Calculated properties

The (100) surface of SiS2 (Fd-3m) was studied in r²SCAN, where its surface formation energy equals 0.34 J/m2.
The (1 1 1) surface of pyrochlore Hf₂La₂O₇ was studied in r²SCAN (remark: may be polar), where its surface formation energy equals 1.56 J/m2.
The (1 2 0) surface of AgBHg₂S₄ (Pmn2₁) was studied in r2SCAN+rVV10, where its surface formation energy equals 0.37 J/m2.
The (10-11) surface of Dy2Cr2Fe12Al3 (R-3m) was studied in r²SCAN, where its surface formation energy equals 1.76 J/m2.
The (101) surface of Mn3O5(OH) (Pnma) was studied in r²SCAN, where its surface formation energy equals 0.60 J/m2.
The (112) surface of Mo2Be (I4/mcm) was studied in r²SCAN, where its surface formation energy equals 3.16 J/m2.
Within r²SCAN, the (0 1 0) surface of Hf₃N₅Sc₃ (C2/m) is found to have a surface formation energy of 1.57 J/m2.
Within r²SCAN, the (3 0 2) surface of Hf₂O₆Ti (P2₁/c) is found to have a surface formation energy of 1.37 J/m2.
The (1 0 1) surface of GaPtTi₂ (I4/mmm) was studied in r²SCAN, where its surface formation energy equals 1.85 J/m2.
The (0 1 1) surface of BaCdO₂ (Pnma) was studied in r²SCAN, where its surface formation energy equals 0.86 J/m2.
The (122) surface of MgCdSe2 (Pmn21) was studied in r2SCAN+rVV10, where its surface formation energy equals 0.56 J/m2.
Within r2SCAN+rVV10, the (101̄4) surface of C₂MgO₆Pb (R3̄) is found to have a surface formation energy of 0.54 J/m2.
The (2 1 0) surface of AsSc₃Te₃ (Pm3̄m) was studied in r2SCAN+rVV10, where its surface formation energy equals 0.64 J/m2.
The (0001) surface of Al₅SiSr₅ (P6̄m2) was studied in r²SCAN, where its surface formation energy equals 0.59 J/m2.
Within r2SCAN+rVV10, the (1 0 0) surface of CaO₆SnTi₂ (Amm2) is found to have a surface formation energy of 1.14 J/m2.
Within r²SCAN, the (1 0 0) surface of AgCuZn₂ (Fm3̄m) is found to have a surface formation energy of 1.16 J/m2.